DFT results

We ran DD-r2SCANH with spin-orbit coupling on Rb3MgH5 [I4/mcm] and found that its minimum direct energy gap less the fundamental gap with the dielectric-dependent hybrid DD-r²SCANH is 0.04 eV.

We ran DD-r2SCANH with spin-orbit coupling on RbCO [I4/mmm] and found that its minimum direct energy gap less the fundamental gap with the dielectric-dependent hybrid DD-r²SCANH is 0.02 eV.

We ran DD-r2SCANH with spin-orbit coupling on Ba3Lu2O6 [I4/mmm] and found that its minimum direct energy gap less the fundamental gap with the dielectric-dependent hybrid DD-r²SCANH is 0.00 eV.

We ran DD-r2SCANH with spin-orbit coupling on ZnCrO4 [Cmcm] and found that its minimum direct energy gap less the fundamental gap with the dielectric-dependent hybrid DD-r²SCANH is 0.00 eV.

We ran DD-r2SCANH on Sc3NS3 [Pnma] and found that its minimum direct energy gap less the fundamental gap with the dielectric-dependent hybrid DD-r²SCANH is 0.00 eV.

We ran DD-r2SCANH on CaMgO2 [Pmmn] and found that its minimum direct energy gap less the fundamental gap with the dielectric-dependent hybrid DD-r²SCANH is 0.00 eV.

When ordered ZnTe0.25S0.75 [R3m] is calculated with DD-r2SCANH with spin-orbit coupling, the minimum direct energy gap less the fundamental gap with the dielectric-dependent hybrid DD-r²SCANH is 0.00 eV.

We ran DD-r2SCANH with spin-orbit coupling on AgMgGaTe3 [Cm] and found that its minimum direct energy gap less the fundamental gap with the dielectric-dependent hybrid DD-r²SCANH is 0.00 eV.

We ran DD-r2SCANH with spin-orbit coupling on Sn3WO6 [P1] and found that its minimum direct energy gap less the fundamental gap with the dielectric-dependent hybrid DD-r²SCANH is 0.18 eV.

We ran DD-r2SCANH with spin-orbit coupling on BaBi2O4 [C2/m] and found that its minimum direct energy gap less the fundamental gap with the dielectric-dependent hybrid DD-r²SCANH is 0.03 eV.

When double perovskite Sr2CaTeO6 is calculated with DD-r2SCANH with spin-orbit coupling, the minimum direct energy gap less the fundamental gap with the dielectric-dependent hybrid DD-r²SCANH is 0.09 eV.

We ran DD-r2SCANH with spin-orbit coupling on low-temperature Ru2Ge3 and found that its minimum direct energy gap less the fundamental gap with the dielectric-dependent hybrid DD-r²SCANH is 0.00 eV.

When foordite tin niobate is calculated with DD-r2SCANH with spin-orbit coupling, the minimum direct energy gap less the fundamental gap with the dielectric-dependent hybrid DD-r²SCANH is 0.13 eV.

When cubic barium zirconate is calculated with DD-r2SCANH with spin-orbit coupling, the minimum direct energy gap less the fundamental gap with the dielectric-dependent hybrid DD-r²SCANH is 0.22 eV.

When MgInGaO4 [R3m] is calculated with DD-r2SCANH with spin-orbit coupling, the minimum direct energy gap less the fundamental gap with the dielectric-dependent hybrid DD-r²SCANH is 0.16 eV.

We ran DD-r2SCANH with spin-orbit coupling on CsGaS2-mC16 and found that its minimum direct energy gap less the fundamental gap with the dielectric-dependent hybrid DD-r²SCANH is 0.00 eV.